First-principles data

- ordered Hf0.5Zr0.5N (010) surface (#12), thickness t = 4.8 Å: GGA-PBEsol average nearest-neighbor distance ⟨d_NN⟩ 2.190 Å, film thickness (nucleus to nucleus) 3.099 Å, minimum interatomic distance 2.156 Å
- cristobalite-type BPO4 (I-4), neutral B-on-P antisite, 30-atom cell: PBE0@PBE calculated maximum gap around the Fermi energy 6.591 eV, calculated ε(lowest unoccupied) − ε(highest occupied) 3.408 eV, total magnetization of the cell 2 μB, maximum site-projected spin moment 0.285 μB
- In6SbAs2P3 (P31m), (10-10) surface, 13.0 Å film: r²SCAN surface formation energy 0.5 J m-2
- L12 MnNi3 (111) surface (#221), thickness t = 8.1 Å: DFT-LDA density of states within about 0.2 eV of the Fermi energy 1.122 states/eV per atom, spin polarisation near the Fermi level -24.32 %, maximum site-projected spin moment 3.818 μB
- BiSbTe3 (P2/m), sheet, 1 layer: PBE+D3(BJ) conduction band minimum below the vacuum level 4.3 eV
- CoPt2Ni (110) surface (#47), thickness t = 8.6 Å: PET-OMat-S (machine-learned potential) surface formation energy 1.7 J m-2
- W2MoSi6 (C222), neutral Si vacancy (next to 3 Mo, 5 Si and 2 W), 36-atom cell, from the pure elements: GGA-PBE (remark: doubtful: it includes the strain energy of another functional's geometry) defect formation enthalpy ΔH_f 1.0 eV
- ZrTiCu2 (Cm), Ag substituting for Ti (6-fold site), 25% Ag: GGA-PBEsol density of states within about 0.4 eV of the Fermi energy 0.960 states/eV per atom
- ordered chalcopyrite ZnSnP2 (110) surface, thickness t = 8.0 Å: HSE06@PBE calculated energy gap 1.3 eV; vs experiment: bulk ZnSnP2 (I-42d): band gap = 1.62 eV
- NiSi2 (I4/mcm), neutral Ni-on-Si antisite, under +0.8% of biaxial strain in the (001) plane, 24-atom cell, Si-rich: r²SCAN defect formation enthalpy ΔH_f -0.3 eV
- YScAl2N4 (#166), neutral vacancy on the Sc sublattice (VSc), calculated in a cell of 32 atoms: vdW-DF-C09 (remark: doubtful: the moment doesn't fit the electron count, so bands are partly filled on this k-mesh) total magnetization of the cell 1.802 μB, maximum site-projected spin moment 0.218 μB
- LuScSi2O7 (#5), neutral vacancy on the Si sublattice (VSi), calculated in a cell of 33 atoms: GGA-PBE total magnetization of the cell 4 μB, maximum site-projected spin moment 0.817 μB
- CoIr2Si6 (#71): DFT-LDA density of states within about 0.4 eV of the Fermi energy 0.369 states/eV per atom
- tetragonal ZrO2, neutral vacancy on the Zr sublattice (VZr), calculated in a cell of 24 atoms: GGA-PBEsol total magnetization of the cell 4 μB, maximum site-projected spin moment 0.558 μB
- Cs2SiF6 (Fm-3m), neutral Cu interstitial, 36-atom cell: r²SCAN total magnetization of the cell 1 μB, maximum site-projected spin moment 0.342 μB
- WMo2 (I4/mmm), (001) surface, 18.8 Å film: GGA-PBEsol E_vac − E_F 4.0 eV